Simulation summary

At the r2SCAN-D4//ωB97X-D3(BJ) level, the appearance of O⁺ from gaseous RuO2 under electron impact (co-products: RuO + 2 e⁻) (remark: not checked against measurements) shows a thermodynamic threshold energy at 0 K of 18.85 eV.
According to DD-PBE0, V_O in a-InGaZnO4 (cooling rate 270 K/ps) (structure 5, 168 atoms per cell, EF = EC, μ = ½E(O2)) (remark: a learned potential made the glass; not checked against measurements; corrected for the glass's own relaxation; a lower path may be missing) has a formation energy of the most stable site plus percolation barrier for migration, charge +2 of 4.33 eV.
At the ωB97M-V//r2SCAN+rVV10 level, the reaction O-H* + Hf(MeCp)2Me(OMe) → O-Hf(MeCp)2Me* + MeOH (Hf(MeCp)2Me(OMe) = methoxo(methyl)bis(methylcyclopentadienyl)hafnium) at a full inhibitor layer of trimethoxy(propyl)silane (bound by Si(nPr)(OMe)3 + H* → SiC5H13O2* + CH4O; 2.5 per nm²), less one molecule per cell, on amorphous HfO2 with 6.7 OH/nm² (in-plane cell area 1.19 nm²) (remark: not checked against measurements; one patch of a glass that a learned potential made; the separated products may be too high) shows a reaction energy from the separated reactants to the separated products of 0.91 eV.
At the PBE0-D3(BJ)//ωB97X-D3(BJ) level, the gas-phase dissociative electron attachment e⁻ + SnMe2(OH)2 → SnMe(OH)2⁻ + CH3 (remark: not checked against measurements) shows a thermodynamic threshold energy at 0 K of 0.63 eV.
At the r2SCAN+rVV10 level, initially bare Mo(100), after adsorbing 1.3 F per nm² (0.79 nm² cell) (remark: a rebuilt layer, which a real surface needn't reach; from a provisional projection; r2SCAN+rVV10's magnetism here may be an artefact) shows an average ICOHP of the F-Mo bonds for added F coordinated to 2 Mo of -2.55 eV and an ICOBI-derived mean bond order of F–Mo bonds formed by added F having 2 Mo in the first coordination shell of 0.29.
According to transition-state theory on r2SCAN+rVV10, the reaction Ru(tmm)(CO)3 → Ru(tmm)(CO)2* + CO* (Ru(tmm)(CO)3 = tricarbonyl(trimethylenemethane)ruthenium) at a full inhibitor layer of trimethoxy(propyl)silane (bound by Si(nPr)(OMe)3 → SiC6H15O3* + ½ H2; 1.8 per nm²) on bare (111) face of platinum (surface cell area 1.67 nm², p = 10 Pa) (remark: not checked against measurements; from a constrained structure, not a true saddle; the inhibitors move aside, over an unknown barrier; the top may be a constrained point on the way into the layer; with estimated vibrations) has an activation energy for reaction out of the adsorbed state from the Arrhenius equation at 250 °C of 0.06 eV, a log10 of the prefactor of the reaction from the adsorbed state in s⁻¹ at 250 °C of 12.1, a decadic logarithm of the rate coefficient in s⁻¹ for reaction out of the adsorbed state at 250 °C of 11.5, a lg(k_rev/s⁻¹), T = 250 °C of 7.2 and a log10 of the gross forward rate per site in s⁻¹ at 250 °C, not corrected for the reverse reaction of 2.7.
At the r2SCAN+rVV10 level, isopropoxodimethylaluminium adsorbed on Cu2O(100) with a bridging OH density of 5.6 nm⁻², as a model of the native oxide on Cu (in-plane cell area 1.43 nm²) (remark: includes a rearrangement of the surface) shows a minimum interatomic distance between Al of the adsorbed molecule and O of the substrate surface of 1.84 Å, a minimum interatomic distance between O of the adsorbed molecule and Cu of the substrate surface of 1.89 Å, a minimum interatomic distance between O of the adsorbed molecule and H of the substrate surface of 2.06 Å, an adsorption-induced elongation of the molecule's longest-stretched Al-O bond of 8 % and a Bader charge of the adsorbate of 0.12 e.
At the r2SCAN+rVV10 level, the reaction In(OCH3)* + 2 F* → In vacancy + InF2(OCH3)(g) at a top In atom (originally bonded to 6 F) on InF3(01-12) (1.17 nm² cell) (remark: not checked against measurements) shows a ΔE_des of the etch product of 5.23 eV.
At the RPBE//rev-vdW-DF2 level, the reaction Ti(Cp)* + H* → Ti* + CpH* on Al-terminated γ-TiAl(110) (remark: this method puts whole depositions too far uphill) shows a reaction energy with each species adsorbed separately of 2.68 eV.
At the DFT (LDA) level, wurtzite-structure Al0.83Sc0.17N with 12.5% of its cation sites occupied by In (zero pressure, one Al34Sc8In6N48 SQS) (remark: not checked against measurements) shows a cell length a of 3.207 Å and a lattice constant c of 5.065 Å.
According to DFT-r2SCAN, As on the Si site adjacent to the O vacancy in low quartz (silica) (most favourable atomic arrangement for each defect charge) (remark: the supercell may bias an open shell's anisotropy; not checked against measurements) has an algebraically smallest eigenvalue of Pij, the elastic dipole tensor, in the 0 charge state (positive if the crystal expands) of -2.2 eV, a second-largest principal component of the elastic dipole tensor for charge state 0 (positive if the defect expands the lattice) of -1.2 eV and a largest eigenvalue of the defect force-dipole tensor at charge 0 (positive when the defect expands the lattice) of 2.8 eV.
At the r2SCAN-D4/SMD//B3LYP-D4 level, Si-N bond breaking by acid hydrolysis (H3O⁺ in water, Si3N4 cluster model Si(NHSiH3)F2-NHSiH3) (associative attack at 1 molar etchant, with 3 more water molecules included explicitly) (remark: this method missed its lab check; in ωB97M-V/SMD it lies below a neighboring minimum, so is no barrier from that side) shows a free energy of the hydrogen-transfer transition state TS2 with respect to the isolated reactants at 25 °C of 11.4 kJ mol⁻¹.
According to detailed balance with unit sticking on rev-vdW-DF2, cyclo[CH2CH2CH2CH2CH2CH2] adsorbed on Ru/Si-terminated CsCl-type RuSi(110) (remark: this method missed its lab check on binding energies) has a base-10 logarithm of the desorption rate constant in s⁻¹ at 200 °C of 9.8, a base-10 logarithm of the desorption rate constant in s⁻¹ at 300 °C of 10.8 and a base-10 logarithm of the desorption rate constant in s⁻¹ at 400 °C of 11.4.
According to ωB97M-V/C-PCM//B3LYP-D4, Si–Cl bond cleavage in SiH3-Cl by F⁻ in aqueous solution (associative attack at 1 molar etchant, with 3 more water molecules included explicitly) (remark: this method missed its lab check; rough, as its top isn't a saddle) has a ΔG‡ at 25 °C (maximum rise in G from the reactants or any prior minimum) of 32.3 kJ mol⁻¹ and a log10(k_Eyring/s⁻¹) per bond at 25 °C with 1 mol/L etchant of 7.1.
At the RPBE//rev-vdW-DF2 level, the reaction Al(C2H5)2(Cp)* → Al(C2H5)(Cp)* + C2H5* on Al-terminated RuAl(100) shows an activation energy from the adsorbed reactant of 0.87 eV and a transition-state level on the energy profile, with the gas-phase reactant as zero of 0.67 eV.
According to DD-r2SCAN, vanadium on the Ti site in anatase titanium dioxide (most favourable atomic arrangement for each defect charge) (remark: not checked against measurements) has a relaxation volume in charge state 0 of -1.1 Å^3.
At the PBEsol on r2SCAN geometries level, a recoiling N atom in Si3N4 (β-Si3N4 structure, off the threefold axes, bonded to 3 Si, 182-atom cell at 0 K, kicked about 3° off [11-20], 60° from pointing at a bonded neighbour, on a line that passes 1.4 Å from the N atom 2.5 Å ahead, one trajectory after a recoil of 24.8 eV) (remark: not checked against measurements) shows a total formation energy of the relaxed residual defects of 9.28 eV.
According to DFT (LDA), tetragonal (P42/nmc) HfO2 with Sc on 3.12% of the cation sites and H on 1.56% of the anion sites (stress-free, one quasi-random Hf31ScO63H cell) (remark: not checked against measurements) has a pseudocubic lattice parameter, shortest axis of 5.001 Å, an intermediate pseudocubic lattice parameter of 5.001 Å and a longest edge of the pseudocubic cell of 5.095 Å.
At the transition-state theory on rev-vdW-DF2//r2SCAN+rVV10 level, the reaction Ru(EtCp)(dmpd) → C14H19Ru* + H* (by C-H scission; Ru(EtCp)(dmpd) = (2,4-dimethylpentadienyl)(ethylcyclopentadienyl)ruthenium) at a full inhibitor layer of acetic acid (bound by AcOH → C2H3O2* + ½ H2; 7.6 per nm²), less one molecule per cell, on bare Ru(0001) (1.57 nm² cell, gas at 10 Pa) (remark: not checked against measurements; a product has no bond to the surface, and might desorb; with estimated vibrations) shows a lg(k_rev/s⁻¹), T = 250 °C of 6.9.
According to rev-vdW-DF2, the CH3 adlayer on the Mo/Si-terminated (110) surface of tetragonal MoSi2 (slab cell with a surface area of 1.25 nm²) (remark: the surface itself rearranges; a forced packing, past saturation) has a work function Φ at 11.2 nm⁻² of 3.96 eV, a mean Bader partial charge summed over each adsorbate, at 11.2 adsorbates per square nanometer of -0.55 e, a work function Φ at 12.0 nm⁻² of 4.01 eV and a mean Bader partial charge summed over each adsorbate, at 12.0 adsorbates per square nanometer of -0.53 e.
At the ωB97M-V//PBE0-D3(BJ) level, the gas-phase reaction Si(CH2tBu)Cl3 → SiCl3 + CH2tBu shows a bond dissociation energy at 298 K (as an enthalpy) of 384.9 kJ mol⁻¹, a reaction free energy at 298 K and 1 bar of 325 kJ mol⁻¹, a reaction free energy at 500 K and 1 bar of 283 kJ mol⁻¹ and a reaction free energy at 700 K and 1 bar of 241 kJ mol⁻¹.
At the rev-vdW-DF2 level, the reaction RhH(PF3)4* → RhH(PF3)3* + PF3* on Si-terminated MnP-type RhSi(011) (axes b < a < c) precovered with 5.1 I per nm² (1.58 nm² cell) (remark: this method missed its lab check on clean surfaces' barriers; the layer rearranges into a higher form than its reference, and a lower one may exist; the search may have missed a lower arrangement of the layer) shows an activation energy from the adsorbed reactant of 1.09 eV and a transition-state level on the energy profile, with the gas-phase reactant as zero of 0.66 eV.
At the HSE06+D3(BJ)//r2SCAN+rVV10 level, a single Al adatom on bare Si(100), with buckled dimers (p(2×2)) (remark: the same calculation in r2SCAN+rVV10 missed its lab check on metal adatoms; D3's coefficients switch near this geometry; may depend on the cell and k-mesh) shows an adatom binding energy relative to the free atom (negative = bound) of -3.044 eV.
According to HSE06 ΔSCF, a Si atom (bonded to 4 O at 1.61 to 1.62 Å; 4.2 Å from the defect's centre; 5.1 Å into the amorphous SiO2 from the interface at the C face (000-1) of 4H-SiC) at interstitial H (charge +1; 3.8 Å into the amorphous SiO2 from the interface at the Si face (0001) of 4H-SiC) in a stack of SiO2 on the polar faces of 4H-SiC (remark: atoms' shifts narrowly missed their lab check; one small model of the interface; a bond of the stack has broken; the frozen core made Si's shifts 12% too large in test molecules) has a Si 2p core-level shift relative to the same atom in the defect-free structure of 0.45 eV.
According to DFT-r2SCAN, a W vacancy in a stack of amorphous Al2O3 between W(110) electrodes with 6.2 more O per nm² (in the electrode's outer plane at interface 1, at a site bonded to 2 O + 6 W, 8.8×10¹³ per cm²) (remark: one site in one model; includes a wider rearrangement of the stack; not checked against measurements) has a formation energy at the electrode's Fermi level (against bcc W) of 1.16 eV.
At the ωB97M-V//ωB97X-D3(BJ) level, the abstraction reaction ZnCl2 + CH3 → ZnCl + CH3Cl in the gas phase shows a transmission coefficient κ (Eckart tunneling, highest TS, 100 °C) of 1.2, a transmission coefficient κ (Eckart tunneling, highest TS, 200 °C) of 1.1, a transmission coefficient κ (Eckart tunneling, highest TS, 300 °C) of 1.1 and a transmission coefficient κ (Eckart tunneling, highest TS, 400 °C) of 1.
According to DFT-r2SCAN, an In atom (neighbours O at 2.15, 2.21, 2.30 and 2.31 Å; nearest metal Zn at 3.13 Å; 2.02 Å from the defect) with the most spin in its sphere at an O vacancy (charge +1; the missing O was bonded to 2 In and 1 Zn; nearest metals In at 2.0 Å, Zn at 2.1 Å, In at 2.3 Å, In at 3.1 Å and Zn at 3.8 Å) in In-Zn-O in the amorphous phase (In:Zn at. ratio 1:1) (remark: a learned potential made the glass; it may ionize in a larger cell; this form is never the stable one in HSE06) has a s-orbital spin population in the atom's PAW sphere of 0.158 electrons, a p-orbital spin population in the atom's PAW sphere of 0.078 electrons and a l = 2 spin population in the atom's PAW augmentation sphere of 0.001 electrons.
At the HSE06 on r2SCAN geometries level, a Ga atom (bonded to 4 O; 3.58 Å from the defect) at interstitial H (charge +1; as a hydroxyl; nearest metals Ga at 2.5 Å, Zn at 2.5 Å, In at 3.0 Å, Ga at 3.4 Å and In at 3.4 Å) in a-In–Ga–Zn–O with cation ratio In:Ga:Zn = 1:4:1 (remark: such values missed their lab check; a learned potential made the glass) shows a quadrupole interaction constant C_Q of the ⁷¹Ga nucleus of 20.0 MHz.
At the scalar-relativistic r2SCAN level, an isolated neutral Ta–Os atom pair (in the lowest electronic state located) shows an ε_HOMO(R = 1 Å) of -3.63 eV, an ε_HOMO(R = 1.1 Å) of -3.50 eV, an ε_HOMO(R = 1.2 Å) of -3.51 eV, an ε_HOMO(R = 1.3 Å) of -3.56 eV, an ε_HOMO(R = 1.4 Å) of -3.62 eV and an ε_HOMO(R = 1.5 Å) of -3.69 eV.
At the ωB97X-D3(BJ) level, the transition state of the gas-phase reaction CoCp(CO) + Si(OH)(OSiH3)3 → CoH(OSi(OSiH3)3)Cp(CO) (triplet path; second reactant: a molecular model of a lone silanol; surface modeled: silica) shows an imag. freq. (abs. value) of 979 cm^-1, an overall charge on the first reactant's atoms by Hirshfeld (stockholder) partitioning of 0.28 e and an integrated spin density on the atoms of reactant 1 of 2.02.
At the transition-state theory on PBE0-D3(BJ) level, the gas-phase reaction Zn(OiPr)2 + HF → ZnF(OiPr) + iPrOH (remark: not checked against measurements; the saddle lies below the separated products; the reactants first form a complex; the barrier from the reactants' complex may be much higher) shows a log10(k′/s⁻¹), with k′ the pseudo-first-order rate constant at 100 Pa co-reactant and 400 °C of 6.5.
At the PBE0-D3(BJ) level, the gas-phase reaction Pt(triaz)2 → Pt(triaz) + triaz (triaz: 1,3-diisopropyltriazenido) (remark: not checked against measurements) shows a bond dissociation energy at 298 K (as an enthalpy) of 434.1 kJ mol⁻¹ and a ΔS_rxn at 298 K and 1 bar of 255 J/(mol K).